Simulation summary

HSE06 run on orthorhombic CdZnTeSe [No. 25] (remark: doubtful: it includes the strain energy of another functional's geometry) finished: ΔH_mix relative to CdZnTe₂ (P4̄m2) and CdZnSe₂ (P4̄m2) = 19.22 meV atom⁻¹